First-principles data

CdSnO2 (P4/nmm) by r2SCAN => lattice constant a 4.116 Å, lattice constant c 9.404 Å, density 5.485 g/cm³, mean distance to the nearest neighbour 2.242 Å, shortest distance from Sn to its first shell of neighbours 2.298 Å, longest distance from Sn to its first shell of neighbours 2.298 Å
InGaSnO5 (P2/m) by HSE06 => computed band gap 2.9 eV
rock-salt BrNa (Fm-3m, #225), P = 3 GPa by HSE06@PBE => computed band gap 5.7 eV; vs observed: BrNa (NaCl structure, Fm-3m) at ambient pressure: band gap 7.5 eV
Ru2Si (P63/mmc) by LDA => volume 13 Å³ per atom